Compound, Symmetry, System, Functional, Remark, Result
corundum-type Ga2O3, -, Cu replacing Ga (Cu_Ga), DFT-HSE06, -, "shortest Cu–O separation, defect charge +2 1.93 Å; off-center displacement of Cu (charge state +2) 0.22 Å; shortest Cu–O separation, defect charge +1 1.94 Å; off-center displacement of Cu (charge state +1) 0.15 Å; shortest Cu–O separation, defect charge 0 1.95 Å; off-center displacement of Cu (charge state 0) 0.07 Å"
baddeleyite (ZrO2), -, Cu replacing Zr (Cu_Zr), DFT-HSE06, -, "shortest Cu–O separation, defect charge +3 1.77 Å; off-center displacement of Cu (charge state +3) 0.93 Å; shortest Cu–O separation, defect charge +2 1.78 Å; off-center displacement of Cu (charge state +2) 0.74 Å; shortest Cu–O separation, defect charge +1 1.90 Å; off-center displacement of Cu (charge state +1) 0.63 Å"
α-TeO2, -, Cu replacing Te (Cu_Te), DFT-r2SCAN, this charge state isn't settled, "shortest Cu–O separation, defect charge -3 1.89 Å; off-center displacement of Cu (charge state -3) 0.82 Å"
hafnium zirconium oxide HfZrO4, P-1, "Cu replacing Hf (Cu_Hf), ordered phase of the alloy", DFT-HSE06, -, "shortest Cu–O separation, defect charge +3 1.80 Å; off-center displacement of Cu (charge state +3) 0.65 Å; shortest Cu–O separation, defect charge +1 1.79 Å; off-center displacement of Cu (charge state +1) 0.77 Å; shortest Cu–O separation, defect charge -1 1.92 Å; off-center displacement of Cu (charge state -1) 0.27 Å"
LiNbO3-type LiTaO3, -, Cu replacing Li (Cu_Li), DFT-HSE06, -, "shortest Cu–O separation, defect charge +4 1.86 Å; off-center displacement of Cu (charge state +4) 0.36 Å; shortest Cu–O separation, defect charge +2 2.00 Å; off-center displacement of Cu (charge state +2) 0.26 Å; shortest Cu–O separation, defect charge +1 1.97 Å; off-center displacement of Cu (charge state +1) 0.12 Å"
hafnium oxide HfO2, Pca2_1, Cu replacing Hf (Cu_Hf), DFT-HSE06, this charge state isn't settled, "shortest Cu–O separation, defect charge +5 1.77 Å; off-center displacement of Cu (charge state +5) 1.07 Å"
rhombohedral YOF, -, Cu replacing Y (Cu_Y), DFT-r2SCAN, this charge state isn't settled, "shortest Cu–O separation, defect charge -2 1.92 Å; off-center displacement of Cu (charge state -2) 0.94 Å; shortest Cu–O separation, defect charge -4 1.90 Å; off-center displacement of Cu (charge state -4) 0.96 Å"
zircon-type ZrSiO4, -, interstitial Cu atom (Cu_i), DD-RSH-CAM, this charge state isn't settled, "shortest Cu–O separation, defect charge +3 1.88 Å; shortest Cu–O separation, defect charge +2 1.85 Å; shortest Cu–O separation, defect charge +1 1.95 Å; shortest Cu–O separation, defect charge 0 1.95 Å; shortest Cu–O separation, defect charge -2 2.06 Å; shortest Cu–O separation, defect charge -3 2.09 Å"
Pb2ZrTiO6, R3m, Cu on Ti's site, DD-RSH-CAM, -, "shortest Cu–O separation, defect charge +1 1.98 Å; off-center displacement of Cu (charge state +1) 0.17 Å; shortest Cu–O separation, defect charge -2 1.99 Å; off-center displacement of Cu (charge state -2) 0.07 Å; shortest Cu–O separation, defect charge -3 1.86 Å; off-center displacement of Cu (charge state -3) 0.86 Å"
rutile (TiO2), -, interstitial Cu atom (Cu_i), DFT-r2SCAN, this charge state isn't settled, "shortest Cu–O separation, defect charge +3 1.86 Å"
α-quartz GeO2, P3121, interstitial Cu, DFT-r2SCAN, this charge state isn't settled, "shortest Cu–O separation, defect charge 0 1.84 Å"
wurtzite ZnO, P6_3mc, interstitial Cu atom (Cu_i), DD-RSH-CAM, -, "shortest Cu–O separation, defect charge +2 1.96 Å; shortest Cu–O separation, defect charge +1 1.79 Å"
B-Ta2O5, C2/c, Cu replacing Ta (Cu_Ta), DFT-HSE06, -, "shortest Cu–O separation, defect charge +4 1.88 Å; off-center displacement of Cu (charge state +4) 0.53 Å; shortest Cu–O separation, defect charge +3 1.89 Å; off-center displacement of Cu (charge state +3) 0.51 Å; shortest Cu–O separation, defect charge +2 1.89 Å; off-center displacement of Cu (charge state +2) 0.51 Å"
inverse spinel Zn2SnO4, P4_122, "Cu replacing Zn (Cu_Zn), 4a site, CN = 6 (O), d_avg = 2.13 Å", DFT-r2SCAN, this charge state isn't settled, "shortest Cu–O separation, defect charge +1 2.00 Å; off-center displacement of Cu (charge state +1) 0.10 Å"
periclase (MgO), -, interstitial Cu atom (Cu_i), DFT-r2SCAN, -, "shortest Cu–O separation, defect charge +2 1.80 Å"
alpha-Al2O3, R-3c, Cu on Al's site, DFT-r2SCAN, -, "shortest Cu–O separation, defect charge -1 1.90 Å; off-center displacement of Cu (charge state -1) 0.10 Å; shortest Cu–O separation, defect charge -2 1.92 Å; off-center displacement of Cu (charge state -2) 0.56 Å"